DFT results

Compound & Symmetry & Case & Functional & Remark & Result \\
\hline
m-hafnium oxide & - & nearest-neighbor Al$_{Hf}$–W$_{Hf}$ pair, charge -1, spin 1, about C1 symmetry, nucleus: W with 7 O at 2.04 to 2.20 Å, part of the defect and with the most spin & hybrid DFT (HSE06) & - & spin-up minus spin-down electron count in the atom's Voronoi cell 1.519 electrons; spin-up minus spin-down s occupation in the atom's PAW sphere 0.070 electrons; N$_p$↑ − N$_p$↓ in the atom's PAW sphere 0.006 electrons; d-projected spin magnetization within the atom's PAW sphere 1.442 electrons; f-projected spin magnetization within the atom's PAW sphere 0.001 electrons \\
shorted MIM structure with ruthenium-terminated RuAl(001) plates and a (001)-oriented P4mm KNbO$_3$ insulator & - & 16 cation planes thick, ending in NbO2 below and KO above, CsCl-type RuAl strained to fit the film, abrupt single-domain model, polarized away from the top interface & r²SCAN+rVV10 & not checked against measurements; the electrode is strained by up to 5.8%; sensitive to the k-mesh; carriers spilled into the film in r2SCAN+rVV10, so barriers and fields reflect a pinned band edge, not the interface & electric field in the film perpendicular to the interfaces (positive in the polarisation direction) -1.7 MV/cm \\
Si(100)-(2×1) with two Cl atoms per dimer, one at each end & - & S atom (in F2S, which has no bond to the surface; bonded to 2 F) of reacted SF4 (split into F2S (with no bond to the surface) and 2 × F (on Si)), coverage 0.85 per nm² & PBEsol ΔSCF on r²SCAN+rVV10 geometries & its lab check passed, but had no case like this; other products may be lower; less sure, as electrons probably drifted into a level that the hole pulls down & S 2p3/2 BE (vs. E$_{vac}$ of the adsorbate-free surface, one-point calibration to experiment) 171.29 eV \\
ordered Hf$_{0.5}$Zr$_{0.5}$O$_2$ & Pc & nearest-neighbor Ta$_{Hf}$–H$_{i}$ pair, polar orthorhombic phase, Hf and Zr in alternate (001) planes, charge +1, spin 1/2, about C1 symmetry, nucleus: Zr with 7 O at 2.04 to 2.25 Å, 3.46 Å from the atom with the most spin & hybrid DFT (HSE06) & this charge is never the stable one & spin-up minus spin-down electron count in the atom's Voronoi cell 0.008 electrons; spin-up minus spin-down s occupation in the atom's PAW sphere 0.002 electrons; d-projected spin magnetization within the atom's PAW sphere 0.006 electrons \\
NH$_2$ on bare TiO$_2$ anatase (001) & - & coverage 0.78 per nm², intact & r²SCAN+rVV10 & the real surface's reconstruction is left out; the surface is metastable, as it has a lower form; a bond of the surface opens & E$_{def}$,surf 0.60 eV; adsorbate deformation energy 0.03 eV; interaction energy between the distorted adsorbate and distorted surface -2.28 eV; E$_c$^nl contribution to E$_{ads}$ -0.08 eV; adsorption ΔZPE 0.16 eV; highest harmonic wavenumber of the adsorbate 3594 cm^-1 \\
gaseous IrHClI(CO)2 & - & - & ωB97X-D3(BJ) & - & permanent electric dipole moment (μ) 4.59 D \\
the gas-phase dissociation VCl3(OSiMe3) → VCl3 + OSiMe3 & - & - & B2GP-PLYP-D3(BJ)//ωB97X-D3(BJ) & not checked against measurements & bond cleavage energy at 0 K 4.43 eV \\
surface-hydroxylated m-ZrO$_2$(-111) (4.5 OH_br/nm²) & - & surface O atom (bonded to Zr, and to Hf of the adsorbate; 0.6 Å above the adsorbate-free surface's top heavy atom) beside the adsorbed product of the step O-H* + O-Hf(NEtMe)3* → (O)2Hf(NEtMe)2* + HNEtMe (earlier: Hf(NEtMe)4 binds at O-H and loses NEtMe as HNEtMe), coverage 0.75 per nm² & HSE06 ΔSCF on r²SCAN+rVV10 geometries & its lab check passed, but had no case like this; the product may have lower forms & O 1s BE (vs. E$_{vac}$ of the adsorbate-free surface, one-point calibration to experiment) 533.51 eV; ΔE$_B$(O 1s) relative to the substrate line -1.12 eV \\
rhombohedral yttrium oxyfluoride & - & Pd$_{i}$ center & r²SCAN with HSE06 band edges & a lower state may be missing; less sure for a partly filled d or f shell; the host's gap may be too narrow & double donor level (2+/+) above E$_v$ 2.15 eV; double donor level (2+/+) below E$_c$ 4.49 eV; donor level (+/0) above E$_v$ 3.28 eV; donor level (+/0) below E$_c$ 3.36 eV; transition level (0/2-) above E$_v$ 5.64 eV; transition level (0/2-) below E$_c$ 1.00 eV \\
product complex of the gas-phase ligand exchange Ir(acac)3 + BH3 → IrH(acac)2 + BH2OC(CH3)(CHC(CH3)(O)) & - & singlet; acac: acetylacetonate & PW6B95-D3(BJ)//ωB97X-D3(BJ) & not checked against measurements & enthalpy minus the summed enthalpies of the isolated reactants, all at 298 K -152.4 kJ mol⁻¹ \\
beta-silicon nitride & - & nearest-neighbor B$_{Si}$–Hf$_{Si}$ pair, charge -1 & DFT (r2SCAN) & - & Bader charge of one N atom 1.0 Å from the defect center -2.06 e; Bader charge of one N atom 1.7 Å from the defect center -2.21 e; mean Bader charge per atom for 2 N atoms lying 2.6 Å from the defect center -2.26 e; Bader charge of one Si atom 2.7 Å from the defect center 3.08 e; mean Bader charge per atom for 2 N atoms lying 2.7 Å from the defect center -2.14 e; mean Bader charge per atom for 2 Si atoms lying 3.1 Å from the defect center 3.07 e \\
HfO$_2$ on (001) silicon & - & O atom (bonded to 3 Hf at 2.01 to 2.25 Å; 0.4 Å from the defect's centre; 5.1 Å into the amorphous HfO2 from the interface) at an O vacancy (charge +2; 5.3 Å into the amorphous HfO2 from the interface) in a stack & HSE06 ΔSCF & atoms' shifts narrowly missed their lab check; one small model of the interface; includes a wider rearrangement of the stack; atoms move off their sites; the defect has rebonded away from its first site; not converged with the cell's size & O 1s CLS vs. the same atom with the defect absent 0.71 eV \\
the reaction Al(C2H5)(dmap)* → Al(dmap)* + C2H5* on Al-terminated NiAl(100) & - & dmap: 1-dimethylamino-2-propoxide & r²SCAN+rVV10//rev-vdW-DF2 & the same calculation in rev-vdW-DF2 missed its lab check; the barrier may be far too high, as the path may not begin at the reactant's lowest pose; no saddle, as the path falls straight to the products & energy barrier of the proposed pathway from the adsorbed reactant 0.24 eV \\
In-Ga-Zn oxide (amorphous, 5:1:3 metal atomic ratio) & - & In atom (bonded to 5 O at 2.05 to 2.38 Å), defect-free, quenched sample 5 & HSE06 on r²SCAN geometries & such values missed their lab check, which had only other elements; a learned potential made the glass; the sign means little, as η is near 1 & ¹¹⁵In quadrupole coupling C_Q (eQV_zz/h) -263 MHz \\
α-cristobalite SiO$_2$(101) slab with single (Q3) silanols at a coverage of 4.9 nm⁻² & - & Ta atom (bonded to 5 O, and to O of the surface) of intact adsorbed Ta(OMe)5, coverage 0.61 per nm² & PBEsol ΔSCF on r²SCAN+rVV10 geometries & not checked against measurements; less sure for a transition metal in a compound & core-level Ta 4f7/2 binding-energy shift (relative to Ta bonded to 5 O in gaseous Ta(OMe)5) -0.08 eV \\
SiFI adsorbed on the Si-terminated HfSi(210) surface (b < c < a) & - & - & rev-vdW-DF2 & this method missed its lab check & formation energy w.r.t. HF(g) + SiH$_4$(g) + HI(g) + H$_2$(g) -3.03 eV \\
H adsorbed on clean Mo(100), coverage 20.2 nm⁻² & - & 0.79 nm² cell & r²SCAN+rVV10 & from a provisional projection; r2SCAN+rVV10's magnetism here may be an artefact & bond-averaged H-Mo ICOHP for added H atoms with Mo coordination number 2 -2.25 eV; mean hydrogen–molybdenum bond order (ICOBI) for added hydrogen bound to 2 Mo 0.36 \\
wurtzite BeO & P63mc & B on O's site, charge -3, no free-carrier scattering, 1e20 defects/cm³ & r²SCAN + T-matrix and Boltzmann transport & this method missed its lab check on dopants that give free carriers; the defect's scattering is probably a little low & κ$_L$ (⊥ c, 300 K) 137 W m-1 K-1; c-axis lattice thermal conductivity κ$_L$ at 300 K 135 W m-1 K-1 \\
bare (111) surface of cubic bixbyite In$_2$O$_3$ & - & surface In atom (bonded to 5 O, and to Cl of the adsorbate; 1.3 Å below the adsorbate-free surface's top heavy atom) beside reacted TaCl5 (split into Cl4Ta (on In and O) and Cl (on In)), coverage 0.56 per nm² & r²SCAN+rVV10 & other products may be lower & shortest In–O bond length 2.09 Å; maximum In–O bond length 2.28 Å; substrate–adsorbate bond distance d(In–Cl) 2.51 Å \\
Si on Ga's site with added H near the interface of Al2O3 on cation-terminated In0.5Ga0.5As(001) & - & 3.7 Å into the In0.5Ga0.5As from interface 1, the upper cation-terminated (001) face of In0.5Ga0.5As against Al2O3 & hybrid DFT (HSE06) & one site in one model; the passivant doesn't stay bonded at the defect; includes a wider rearrangement of the stack; not checked against measurements & energy change upon passivation, with atoms supplied by or released as H$_2$ molecules and the Fermi energy at the center of the In$_{0.5}$Ga$_{0.5}$As bandgap (negative when exothermic) 0.63 eV \\
the reaction cyclo[C(CH3)(SiI3)CHCHCHCH]* → (MeCp)* + SiI3* on Si-terminated ZrSi2(021) (axes c < a < b) & - & - & harmonic transition-state theory on optB88-vdW//rev-vdW-DF2 & the same calculation in rev-vdW-DF2 missed its lab check on barriers & log10 of the forward rate coefficient in s⁻¹ at 200 °C 4.3; log10 of the forward rate coefficient in s⁻¹ at 300 °C 6.1; log10 of the forward rate coefficient in s⁻¹ at 400 °C 7.3; log10 k$_b$ (s⁻¹ per site, unit coverages) at 300 °C -6.7; log₁₀ of the surface reaction probability per collision from the gas phase at 300 °C -2.5 \\
WO(C$_2$H$_5$)F$_3$(a) → WO(C$_2$H$_4$)F$_3$(a) + H(a) on the W(110) facet & - & - & harmonic transition-state theory on rev-vdW-DF2 & this method missed its lab check on barriers & log10 of the forward rate coefficient in s⁻¹ at 200 °C 6.7; log10 of the forward rate coefficient in s⁻¹ at 300 °C 7.7; log10 of the forward rate coefficient in s⁻¹ at 400 °C 8.5; log10 k$_b$ (s⁻¹ per site, unit coverages) at 300 °C -0.3 \\
amorphous In-Zn mixed oxide with a molar In-to-Zn ratio of 1:3 & - & O atom (bonded to 2 In and 2 Zn; 3.90 Å from the defect) at an O vacancy (charge 0; the missing O was bonded to 3 In and 1 Zn; nearest metals In at 1.8 Å, In at 2.0 Å, Zn at 2.5 Å, In at 2.7 Å and In at 3.5 Å) & DFT (r2SCAN) & such values missed their lab check; a learned potential made the glass; it may ionize in a larger cell; the sign means little, as η is near 1 & NQCC C_Q for ¹⁷O -2.72 MHz; electric-field-gradient (EFG) asymmetry η 0.96 \\
initially bare TiN(100), then modified (added H: 22.4 per nm²) & - & recoil ejection of NH3 from the surface, kick along the outward normal to the group NH3 as a whole, which has 1 N-Ti bond to the surface and whose N lies 0.64 Å below the highest atom, 0.71 nm² cell at 0 K & RPBE on r²SCAN geometries & not checked against measurements & unrelaxed removal energy of neutral NH$_3$ (all atoms fixed) 0.66 eV \\
a-AlOF & - & ligand transfer F* + Ga(CH3)3 → CH3* + GaF(CH3)2, which hands CH3 to a top Al atom (originally bonded to 4 F and 2 O), 1.39 nm² cell & RPBE//r²SCAN+rVV10 & not checked against measurements; one site of one small amorphous model; the ligand ends on another atom; the starting site has a lower form & ΔE$_{rxn}$ from the most strongly bound state found to the separated products 1.62 eV \\
otherwise H-saturated diamond(001)-2×1 slab & - & reaction NH2* → NH2(g) (desorption of a radical) at a surface C atom, a neighbouring C bears H, 1.01 nm² cell & r²SCAN+rVV10 & not checked against measurements & E$_{desorption}$ 3.89 eV \\
transition state of the gas-phase ligand exchange SiH2(CH2CH3)(N(CH3)2) + Zn(C2H5)2 → SiH(CH2CH3)2(N(CH3)2) + ZnH(C2H5) & - & singlet path & ωB97X-D3(BJ) & - & forming Zn–H bond length 2.07 Å; Mayer bond order of the incipient Zn···H bond 0.23 \\
gas-phase protolysis SiH(N(CH3)2)(OH)2 + H2O → Si(N(CH3)2)(OH)3 + H2 & - & - & PW6B95-D3(BJ)//ωB97X-D3(BJ) & - & ΔH$_{rxn}$ at 298 K -107.9 kJ mol⁻¹ \\
TaP & I41md & free-standing 1.2 nm diameter [100] nanowire, 24 atoms per repeat, as Ta12P12, in a competing spin state with moments of up to 0.29 μB that sum to 0.01 μB & RPBE on rescaled r²SCAN geometries & functionals differ widely on its moments & energy per 24-atom cell above the magnetic state with local moments of up to 0.3 μB totaling 0.04 μB 0.004 eV \\
HCOO adsorbed on Ru(10-15) precovered with 2,3-dimethylbutadiene at 1.2 molecules per nm² & - & 1.69 nm² cell, dmbd: 2,3-dimethylbutadiene & rev-vdW-DF2 & - & net QTAIM charge on the adsorbate -0.62 e; work function change upon adsorption, ΔΦ -0.06 eV; highest harmonic vibrational frequency of the adsorbate 2949 cm^-1 \\
adsorbed Mo(CO)5 on Si-terminated Mo5Si3(110) & - & - & rev-vdW-DF2 & a ligand is bound by another atom than usual & shortest interfacial Mo–Si bond, adsorbate Mo to surface Si 2.68 Å; shortest molybdenum-molybdenum bond from adsorbate to surface 3.19 Å; shortest interfacial C–Mo bond, adsorbate C to surface Mo 2.03 Å; length of the longest Mo-C bond within the adsorbed species 2.06 Å; length of the longest C-O bond within the adsorbed species 1.23 Å; Mo-O bond length of the adsorbed species 2.29 Å \\
interstitial H near the interface of pseudomorphic In0.5Ga0.5P on GaAs(001) & - & 0.4 Å into the GaAs from interface 1, bonded to 1 P at charge +1, bonded to 1 Ga at charge -1 & hybrid DFT (HSE06) & one site in one model; a metastable level; its depth differs with its charge; this method missed its lab check; includes rebonding & Franck–Condon (vertical) charge transition level, 0 → -1, above the GaAs valence band edge 1.41 eV; lattice relaxation energy following the vertical 0 → -1 transition 0.90 eV; ΔQ (0/-1) 7.2 amu^½ Å \\